Computed values

Crystal  Symmetry  System  Method  Remark  Result
loss of one Br atom from adsorbed Al(C$_2$H$_5$)$_3$Br to the Al/Sc-terminated Al$_3$Sc(111) surface, leaving Al(C$_2$H$_5$)$_3$* and Br*  -  -  r2SCAN+rVV10//rev-vdW-DF2  this method puts whole depositions too far uphill  reaction energy (each species adsorbed separately) -0.49 eV
reaction of adsorbed Ir(CO)$_3$ with adsorbed AlH$_3$Cl to form adsorbed IrH(CO)$_3$ and AlH$_2$Cl on Ir(111)  -  -  rev-vdW-DF2  an earlier saddle may be higher  Al-H distance in the transition state (breaking bond) 3.12 Å; Ir-H distance in the transition state (forming bond) 2.00 Å; magnitude of the transition state's imaginary frequency (rigid slab) 421 cm-1; net Bader charge on the adsorbate in the transition state 1.02 e; zero-point correction to the forward barrier -0.06 eV
K$_2$SnBi  Pbcm, orthorhombic  r2SCAN structure, axes c < a < b  HSE06 + Boltzmann transport with a constant mean free path  the same calculation in r2SCAN missed its lab check; without dispersion, so weakly bound layers or chains may lie too far apart; this method found a gap on its coarse mesh, which may be false; so anisotropic that a polycrystal's value can lie far from the mean; numerically unsure, as it hardly conducts in one direction  apparent carrier density from the size of the mean Hall coefficient at 295 K 0.0207 ×10²² cm⁻³
the (-201) twin boundary in β-Ga2O3  -  -  HSE06  not checked against measurements  grain boundary energy 0.254 J/m²
CH$_3$NC(CH$_2$)NCH$_3$(ads) → CH$_3$NC(CH$_2$)NCH$_2$(ads) + H(ads) on Si-terminated NiSi$_2$(111)  -  -  RPBE//rev-vdW-DF2  the barrier may be too low, as DFT didn't follow the whole path  activation barrier from the adsorbed reactant 1.16 eV
the reaction HCN* → CH* + N* on Si-terminated tetragonal WSi2(112)  -  -  optB88-vdW//rev-vdW-DF2  not checked against measurements; the surface itself rearranges  reaction energy (each species adsorbed separately) -1.05 eV
Sr–La pair (neutral atoms, isolated)  -  lowest electronic state found  scalar-relativistic r2SCAN  -  highest occupied orbital energy (2.4 Å apart) -2.67 eV; highest occupied orbital energy (2.6 Å apart) -2.79 eV; highest occupied orbital energy (2.8 Å apart) -2.76 eV; highest occupied orbital energy (3 Å apart) -2.67 eV
the aqueous cleavage of the Si-Si bond of Si(OSiH3)(SiH3)(OH)-SiH3 (a cluster model of silicon with oxygen) by water  -  3 further explicit waters, in pure water, associative path  r2SCAN-D4/SMD//B3LYP-D4  this method missed its lab check  Gibbs energy barrier at 25 °C (largest rise from the reactants or any minimum reached first) 77.5 kJ/mol; log10 of the Eyring rate per bond in s⁻¹ (25 °C, in pure water) -0.8